Computed values

According to r²SCAN, Cu$_{2}$NiSe$_{3}$ (Cc, no. 9) has a density of states at the Fermi energy of 0.63 per eV per atom.
At the r²SCAN level, MnFe$_{2}$Pd$_{9}$ (P4/mmm, no. 123) shows a density of states at the Fermi energy of 0.59 per eV per atom.
At the r2SCAN+rVV10 level, La$_{6}$PtTe$_{5}$ (C2/m, no. 12) shows a density of states at the Fermi energy of 0.47 per eV per atom.
At the r²SCAN level, ZrAg2Zn (P4mm) shows a density of states at the Fermi energy of 0.71 per eV per atom.
According to r²SCAN, orthorhombic AgSnTeS₄ (No. 74) has a density of states at the Fermi energy of 0.33 per eV per atom.
At the r²SCAN level, Hf$_{5}$Ga$_{2}$Bi (I4/mcm, no. 140) shows a density of states at the Fermi energy of 0.82 per eV per atom.
At the r²SCAN level, Ag$_{6}$Zn$_{3}$Ga$_{2}$ (P$\bar{1}$, no. 2) shows a density of states at the Fermi energy of 0.25 per eV per atom.
According to r2SCAN+rVV10, AgS$_{4}$ (C2/m, no. 12) has a density of states at the Fermi energy of 0.19 per eV per atom.
According to r²SCAN, Sr2CaPt7B2 (R-3m) has a density of states at the Fermi energy of 0.17 per eV per atom.
At the r²SCAN level, ZrNi$_{2}$Sn$_{2}$ (P4/nmm, no. 129) shows a density of states at the Fermi energy of 0.41 per eV per atom.
At the r²SCAN level, La$_{2}$Pd$_{4}$AuP$_{3}$ (P$\bar{4}$m2, no. 115) shows a density of states at the Fermi energy of 0.49 per eV per atom.
According to r²SCAN, Sc$_{5}$Ag$_{2}$ (Ibam, no. 72) has a density of states at the Fermi energy of 0.77 per eV per atom.
According to r2SCAN+U, Cu2CrTi3(PO4)6 (P1) has a density of states at the Fermi energy of 0.30 per eV per atom.
At the r²SCAN level, BaRuZn$_{2}$In (P4/mmm, no. 123) shows a density of states at the Fermi energy of 0.37 per eV per atom.
According to r²SCAN, GdCoGa$_{5}$ (P4/mmm, no. 123) has a density of states at the Fermi energy of 0.27 per eV per atom.
At the r²SCAN level, RhB (Pnma) shows a density of states at the Fermi energy of 0.098 per eV per atom.
According to r²SCAN, Mg$_{3}$In$_{8}$ (C2/m, no. 12) has a density of states at the Fermi energy of 0.38 per eV per atom.
According to r²SCAN, CaLaGe (P$\bar{6}$2m, no. 189) has a density of states at the Fermi energy of 0.21 per eV per atom.
At the r²SCAN level, Mn$_{2}$RuGe (F$\bar{4}$3m, no. 216) shows a density of states at the Fermi energy of 0.64 per eV per atom.
At the r²SCAN level, Sr$_{2}$Ag$_{3}$Sn$_{4}$Ge (P$\bar{4}$m2, no. 115) shows a density of states at the Fermi energy of 0.36 per eV per atom.
According to r²SCAN, Sc4CoPdCu2 (R-3m) has a density of states at the Fermi energy of 0.63 per eV per atom.
According to r²SCAN, Cu4Au4Ga (I4/mmm) has a density of states at the Fermi energy of 0.30 per eV per atom.
According to r²SCAN, TiNbAl (Pnma, no. 62) has a density of states at the Fermi energy of 0.76 per eV per atom.
At the r²SCAN level, Sr2MgPt2Sn3 (Cm) shows a density of states at the Fermi energy of 0.36 per eV per atom.
According to r²SCAN, ScNiIr (Imma) has a density of states at the Fermi energy of 0.88 per eV per atom.
According to r²SCAN, Sc$_{6}$CoAg$_{2}$ (Amm2, no. 38) has a density of states at the Fermi energy of 0.96 per eV per atom.
At the r²SCAN level, ScIrGa$_{5}$ (P4/mmm, no. 123) shows a density of states at the Fermi energy of 0.29 per eV per atom.
At the r²SCAN level, Sc$_{6}$C$_{2}$O$_{2}$N (C2/m, no. 12) shows a density of states at the Fermi energy of 0.22 per eV per atom.
According to r²SCAN, Y$_{3}$Zn$_{4}$Si$_{2}$ (C2/m, no. 12) has a density of states at the Fermi energy of 0.40 per eV per atom.
According to r²SCAN, SrCu3 (P63/mmc) has a density of states at the Fermi energy of 0.38 per eV per atom.
According to r²SCAN, La$_{2}$Pd$_{3}$AgSb$_{4}$ (P$\bar{4}$m2, no. 115) has a density of states at the Fermi energy of 0.36 per eV per atom.
At the r²SCAN level, MnSn (P6/mmm, no. 191) shows a density of states at the Fermi energy of 0.41 per eV per atom.